{"compound": "RbKBr2", "space_group": "Fm-3m", "system": "temperature: 300", "method": "Boltzmann equation in r2SCAN+rVV10", "average lattice thermal conductivity at 300 K (r2SCAN+rVV10) [W m-1 K-1]": 1.02}
{"compound": "KMg2BiTe", "space_group": "I4mm", "system": "temperature: 300", "method": "Boltzmann equation in r2SCAN+rVV10", "average lattice thermal conductivity at 300 K (r2SCAN+rVV10) [W m-1 K-1]": 1.33}
{"compound": "KAgMgTe2", "space_group": "I-4m2", "method": "Boltzmann equation in r2SCAN+rVV10", "average lattice thermal conductivity at 300 K (r2SCAN+rVV10) [W m-1 K-1]": 0.73}